| formula | space group | system | method | formation energy per atom [eV/atom] |
|---|---|---|---|---|
| cadmium chloride | R$\bar{3}$m, #166 | 2D form, 1-layer | LDA | -1.22 |
| CuAuSn | I4/mmm | - | PET-OMat-S (machine-learned potential) | -0.11 |